Q: What does PBE0-D3(BJ)//ωB97X-D3(BJ) give for the gas-phase dissociative ionization e⁻ + VCl3(NMe2) → VCl3 + NMe2⁺ + 2 e⁻ (remark: not checked against measurements; a ground state's spin is unsure; the ion is taken intact, though it has a lower isomer)?
A: The thermodynamic threshold energy at 0 K is 11.35 eV.

Q: What does r²SCAN-D4//ωB97X-D3(BJ) give for the gas-phase dissociative electron attachment e⁻ + IrF2Cl → IrF2⁻ + Cl (remark: not checked against measurements)?
A: The thermodynamic threshold energy at 0 K is 0.24 eV.

Q: What does ωB97M-V//ωB97X-D3(BJ) give for the gas-phase electron-impact dissociative ionization e + Ir(O)H2 → Ir(O)H⁺ + H + 2e (remark: not checked against measurements)?
A: The thermodynamic threshold energy at 0 K is 12.30 eV.

Task: estimate the PBE0-D3(BJ)//ωB97X-D3(BJ) result for the formation of the AsI⁺/H⁻ ion pair in electron collisions with free AsHI molecules (remark: not checked against measurements).
Answer: thermodynamic threshold energy at 0 K 10.56 eV

Q: What does r²SCAN-D4//ωB97X-D3(BJ) give for the gas-phase electron-impact dissociative ionization e + NbF5(CO) → NbF4(CO)⁺ + F + 2e (remark: not checked against measurements)?
A: The thermodynamic threshold energy at 0 K is 13.09 eV.

Task: estimate the PBE0-D3(BJ)//ωB97X-D3(BJ) result for F⁻ production by DEA to gas-phase SiF3(OH) with SiF2(OH) as the neutral fragment (remark: not checked against measurements).
Answer: thermodynamic threshold energy at 0 K 3.54 eV

Task: estimate the B2GP-PLYP-D3(BJ)//ωB97X-D3(BJ) result for the cleavage of gaseous (CuI)2 into the monomer anion CuI⁻ and a neutral CuI monomer upon electron capture (remark: not checked against measurements).
Answer: thermodynamic threshold energy at 0 K 1.14 eV

Task: estimate the CCSD(T)//ωB97X-D3(BJ) result for the gas-phase dissociative ionization e⁻ + PMe2(NCO) → PMe2 + NCO⁺ + 2 e⁻ (remark: not checked against measurements).
Answer: thermodynamic threshold energy at 0 K 15.56 eV

Q: What does B2GP-PLYP-D3(BJ)//ωB97X-D3(BJ) give for the process RuOI(g) + e⁻ → RuI(g) + O⁺(g) + 2e⁻ (remark: not checked against measurements; a ground state's spin is unsure)?
A: The thermodynamic threshold energy at 0 K is 18.56 eV.

Q: What does ωB97M-V//ωB97X-D3(BJ) give for dissociative ionization of gaseous NiS by electron impact to give Ni + S⁺ + 2 e⁻ (remark: not checked against measurements)?
A: The thermodynamic threshold energy at 0 K is 13.71 eV.

Q: What does r²SCAN-D4//ωB97X-D3(BJ) give for H⁻ production by DEA to gas-phase GeHI with GeI as the neutral fragment (remark: not checked against measurements)?
A: The thermodynamic threshold energy at 0 K is 1.99 eV.

Q: What does r²SCAN-D4//ωB97X-D3(BJ) give for O⁻ production by DEA to gas-phase VOBr with VBr as the neutral fragment (remark: not checked against measurements)?
A: The thermodynamic threshold energy at 0 K is 4.97 eV.

Task: estimate the r²SCAN-D4//ωB97X-D3(BJ) result for the gas-phase ion-pair formation e⁻ + SiH2(tBu) → SiH2⁻ + tBu⁺ + e⁻ (remark: not checked against measurements).
Answer: thermodynamic threshold energy at 0 K 7.82 eV

Q: What does ωB97M-V//ωB97X-D3(BJ) give for the fragmentation of an isolated Sb(CF3)Cl2 molecule into SbCl2⁻ and CF3 upon electron attachment (remark: not checked against measurements; a ground state's spin is unsure)?
A: The thermodynamic threshold energy at 0 K is 0.42 eV.

Q: What does ωB97M-V//ωB97X-D3(BJ) give for the gas-phase dissociative ionization e⁻ + AsMe2(SMe) → AsMe2 + SMe⁺ + 2 e⁻ (remark: not checked against measurements)?
A: The thermodynamic threshold energy at 0 K is 11.78 eV.

Q: What does CCSD(T)//ωB97X-D3(BJ) give for the gas-phase dissociative electron attachment e⁻ + BMe(OH)2 → B(OH)2 + CH3⁻ (remark: not checked against measurements)?
A: The thermodynamic threshold energy at 0 K is 4.42 eV.